bare RuAl (110) substrate, surface Ru atom (bonded to H, 6 Al and 4 Ru, and to C and Ga of the adsorbate; 0.2 Å above the adsorbate-free surface's top heavy atom) beside intact adsorbed GaEt3, surface concentration Γ = 1.00 nm⁻² by RPBE ΔSCF on r2SCAN+rVV10 geometries (remark: its lab check passed, but had no case like this; partly dissociated, with a bond stretched by over 18%; its calibration, in a metal, may not carry over; at best metastable, as a reacted form is lower) => Fermi-referenced Ru 3d5/2 XPS binding energy calibrated to a single measured peak 278.82 eV
pristine Ru(0001), surface Ru atom (bonded to 9 Ru, and to 2 O of the adsorbate; 0.1 Å above the adsorbate-free surface's top heavy atom) beside the adsorbed product of the step RuO4 → RuO3* + O*, surface concentration Γ = 0.99 nm⁻² by r2SCAN ΔSCF on r2SCAN+rVV10 geometries (remark: its lab check passed, but had no case like this; the product may have lower forms) => Fermi-referenced Ru 3d5/2 XPS binding energy calibrated to a single measured peak 280.00 eV, Ru 3d5/2 binding energy shift relative to the substrate peak 0.01 eV, Ru 3d5/2 BE shift from the substrate line (initial-state part only) 0.12 eV, Ru 3d5/2 core-level shift from the substrate line (final-state part only) -0.11 eV